Q: What does r²SCAN give for an O atom (bonded to 1 In, 1 Ga and 2 Zn at 1.90 to 2.19 Å) in amorphous InGaZnO4 (cooled at 270 K/ps) (defect-free, quenched sample 1) (remark: such values missed their lab check; a learned potential made the glass)?
A: The ¹⁷O quadrupole coupling C_Q (eQV_zz/h) is 2.65 MHz and the η (EFG) is 0.53.